DFT results

Within ωB97X-D3(BJ), gaseous InCl2(hmds)⁺ (doublet, cation of: (bis(trimethylsilyl)amido)dichloroindium) is found to have a distance between the central In atom and a coordinating Cl atom of 2.263 Å, an In–N interatomic distance of 2.113 Å, a Cl-In-Cl bond angle of 135 degrees and an angle subtended at In by Cl and N of 112 degrees.
Within ωB97X-D3(BJ), the gas-phase protolysis InClI2 + HI → InI3 + HCl is found to have a reacting In-Cl bond length in reactant 1 of 2.30 Å, a BO_Mayer(In–Cl) of the reacting bond in reactant 1 of 1.03, a q_Hirshfeld(In) in the first reactant of 0.50 e, a d(H–I) of the reacting bond in the second reactant of 1.61 Å and a Mayer bond order (MBO) of the reactive H–I bond in the second reactant of 0.99.